First-principles data

compound & symmetry & case & theory & remark & result \\
\hline
Ni2Al & Cmc21 & - & DFT (PBEsol) & - & V/N 11.6 A^3/atom \\
Ti$_3$WNi$_2$ & P4/mmm & - & PBEsol+SOC & - & near-Fermi-level density of states (DOS, window half-width ≈ 0.2 eV) 1.202 states/eV per atom \\
Ag$_2$CdGeSe$_3$Te & Cm & - & r2SCAN meta-GGA & - & minimum first-shell distance around Te 2.600 Å; maximum first-shell Te–neighbour separation r$_{max}$ 2.836 Å \\
CdSnSTe & Pmm2 & - & PET-OMAD-S (machine-learned potential) & without LO-TO splitting & highest-frequency Γ mode without LO–TO splitting 238 cm⁻¹ \\
AgLaO$_2$ & P6$_3$/mmc & - & HSE06+BSE & - & BSE refractive index at 589 nm 2.377 \\
Pt$_4$Cu & I4/m & - & HSE06 hybrid DFT & - & V/N 14.6 A^3/atom \\
CrP4 & Immm & - & PBEsol+SOC & - & magnetic moment 0.32 Bohr magnetons per atom \\
Si$_3$Ge$_2$Sn & P3m1 & -0.8% uniaxial strain along [0001] & r2SCAN meta-GGA & - & E$_{strained}$ − E$_{unstrained}$ 0.754 meV atom⁻¹; σ (uniaxial, tension positive) -1.264 GPa \\
RhCo$_5$ & P4/mmm & - & SevenNet-l3i5 (machine-learned potential) & - & V/N 11.4 A^3/atom \\
TiRhAl$_2$ & P4/mmm & on the lattice of TiAgAl2 & r2SCAN meta-GGA & - & average nearest-neighbor distance 2.688 Å; average distance from the Rh site to its 12 nearest neighbors 2.710 Å \\
magnesium metagermanate (MgGeO$_3$) & P2$_1$/m & - & r2SCAN+D3(BJ) & - & lowest optical phonon frequency at Γ (imaginary shown as negative) 96.90 cm⁻¹ \\
RbPbH$_2$ & C2 & - & r2SCAN meta-GGA & - & lowest optical phonon frequency at Γ (imaginary shown as negative) 32.21 cm⁻¹; average electronic part of the relative permittivity 3.811; n$_{avg}$ (long-wavelength limit, mean over directions) 1.952 \\